Calculated properties

r²SCAN predicts that Ta2Se2S (space group P2_1/m) has an average Ta Bader charge of 1.48 e, an average Se Bader charge of -0.93 e and an average S Bader charge of -1.09 e.